tetragonal Al2PSb [P-4m2] / MACE-MPA-0 (machine-learned potential) / isotropic shear modulus μ (Hill approximation) 34.45 GPa / VRH-averaged elastic modulus E 89.13 GPa / elastic modulus C11 122.0 GPa / elastic modulus C12 38.56 GPa / elastic modulus C13 56.19 GPa / elastic modulus C33 102.2 GPa
rhombohedral Zn2BiCo3O8 [R-3m] / PBE+U / maximum local spin moment 2.570 μ_B